Simulation summary

| Formula | Symmetry | Functional | Remark | Result |
|---|---|---|---|---|
| Hf₂Co₂Zn | Immm | r2SCAN meta-GGA | - | rigidity modulus 59.1 GPa; E-modulus 157 GPa; Poisson's ratio ν 0.33; density ρ 11.6 g/cm³; bulk modulus under hydrostatic loading 155 GPa; Ranganathan–Ostoja-Starzewski anisotropy index 0.43 |
| niobium monosulfide | Pnma | r2SCAN meta-GGA | - | perceptual lightness L* 76; CIE 1976 a* coordinate 2; CIE 1976 b* coordinate -2; C*ab 3 |
| MnInCr₄S₈ | F-43m | r2SCAN meta-GGA | - | centroid of the occupied Cr 3d PDOS (EF = 0) -3.39 eV; S 3p electron count per atom (filled states) 4.8; centroid of the occupied S 3p PDOS (EF = 0) -4.51 eV |
| Ca₅PbSe₆ | C2/m | r2SCAN+rVV10 | - | [101]-direction electron mass 0.40 m_e; me*[010] 0.42 m_e; [10−1]-direction electron mass 0.53 m_e |
| thallium gallium diselenide | I4/mcm | r2SCAN+rVV10 | - | average Tl Bader charge 0.58 e; average Ga Bader charge 1.07 e; average Se Bader charge -0.82 e |
| SrBi₂SnO₆ | R3 | r2SCAN meta-GGA | - | electron effective mass 1.20 m_e |
| KMo₃S₃ | P6₃/m | r2SCAN meta-GGA | - | reflectivity at 450 nm 44 %; reflectivity at 550 nm 35 %; reflectivity at 633 nm 34 %; reflectivity at 650 nm 34 % |
| TaNb₂AlB₈ | P6/mmm | r2SCAN meta-GGA | - | unscreened Drude ħω_p 5.77 eV; unscreened plasma energy (minimum over polarisation directions) 4.75 eV; lowest plasmon frequency 23.64 eV; plasmonic figure of merit −ε′/ε″ at 633 nm 0.28; percentage of solar radiation absorbed by an opaque slab 36 %; VLT (10 nm film) 23 % |
| CaTmAgTe₃ | P2₁/m | r2SCAN+rVV10 shifted to the HSE06 gap | 4f levels left out | calculated energy difference ΔE (absorption onset minus band gap) 0.60 eV; direct-transition absorption onset at α = 10 × 10⁴ cm⁻¹ 2.75 eV; linear absorption coefficient (direct transitions, 589 nm) 1.9 per μm; theoretical maximum power conversion efficiency of a 0.5 μm thick solar cell from direct absorption 18.6 % |
| Ta₃Nb₃Pd₂ | C2/m | r2SCAN meta-GGA | - | σ_abs/V for a small spherical nanoparticle in water at λ = 400–700 nm 13 μm²/μm³; σ_abs/V for a small spherical nanoparticle in water at λ = 700–1350 nm 3.5 μm²/μm³ |
| Ca2ScMoO6 | P21/c | r2SCAN+U shifted to the HSE06 gap | - | principal refractive index at 589 nm (axis inclined 57° to c) 1.99; real part of the refractive index for E ∥ b at 589 nm 2.04; refractive index for 589 nm light polarised at an angle of 22° to the a-axis 2.09 |
| TiRuSi | Ima2 | r2SCAN meta-GGA | - | Ti 3d projected DOS at the Fermi level (states/eV per Ti atom) 0.42; Ru 4d projected DOS at the Fermi level (states/eV per Ru atom) 0.36; Si 3p projected DOS at the Fermi level (states/eV per Si atom) 0.084 |
| Al₂Te₂BrCl | Cm | r2SCAN+rVV10 | - | density of states effective mass for electrons 0.80 m_e; 300 K effective density of conduction-band states NC 1.8e+19 per cm³; splitting between the lowest and second-lowest conduction bands 1.29 eV; hole effective mass 0.65 m_e; valence-band density-of-states effective mass 1.2 m_e; effective density of states at the valence band edge at room temperature 3.1e+19 per cm³ |
| CaRh₄Sb₁₂ | Im-3 | r2SCAN meta-GGA | - | Rh 4d electron count per atom (filled states) 8.4; centroid of the occupied Rh 4d PDOS (EF = 0) -3.48 eV; Sb 5s electron count per atom (filled states) 1.7; centroid of the occupied Sb 5s PDOS (EF = 0) -9.97 eV; Sb 5p electron count per atom (filled states) 3.3; centroid of the occupied Sb 5p PDOS (EF = 0) -3.75 eV |
| Ca₂Cu₂Sn | C2/c | r2SCAN meta-GGA | - | Im ε_inter at ħω = 3 eV 7.1; Im ε_inter at ħω = 5 eV 6.0 |
| Cs₂(N₃)Br | P4/mbm | r2SCAN+rVV10 | - | density of states effective mass for electrons 0.72 m_e; 300 K effective density of conduction-band states NC 1.5e+19 per cm³; splitting between the lowest and second-lowest conduction bands 0.16 eV; hole effective mass 3.8 m_e; valence-band density-of-states effective mass 5.5 m_e; effective density of states at the valence band edge at room temperature 3.2e+20 per cm³ |
| Tl₃AsS₄ fangite | - | r2SCAN+rVV10 | - | elastic tensor component C11 34.1 GPa; elastic tensor component C12 17.3 GPa; elastic tensor component C13 15.5 GPa; elastic tensor component C22 32.0 GPa; elastic tensor component C23 17.0 GPa; elastic tensor component C33 38.9 GPa |
| Mn2Ir | Cmcm | r2SCAN meta-GGA | - | calculated Eg^SOC 0.00 eV |
| C6H15ClN2O | P21 | r2SCAN+rVV10 | - | bulk-to-shear modulus ratio 2.03; longitudinal wave velocity 4.23 km s⁻¹; vt 2.31 km s⁻¹; mean sound speed 2.57 km s⁻¹; characteristic Debye temperature Θ 372 K; minimum lattice thermal conductivity κ_min 1.2 W m-1 K-1 |
| BaScNpO6 | P-31c | HSE06 hybrid DFT | - | calculated energy band gap 3.12 eV |
| GdCuAl3 | I4mm | r2SCAN meta-GGA | - | max. atomic-sphere spin moment ms 7.13 Bohr magnetons |
| TmFeO3 | Pnma | HSE06 hybrid DFT | 4f levels left out | calculated energy band gap 3.67 eV |
| Mo₃MnB₄ | Pm | r2SCAN meta-GGA | - | B–B nearest-neighbor distance 1.83 Å; dNN(Mn–B) 2.27 Å; dNN(Mo–B) 2.29 Å |
| Rb₂NaScSb₂ | Ibam | r2SCAN+rVV10 | - | hydrostatic pressure coefficient of the energy gap 13.6 meV/GPa; calculated band gap volume deformation potential -0.29 eV; calculated aV (lowest direct gap) -0.11 eV; bulk modulus under hydrostatic loading 21.6 GPa |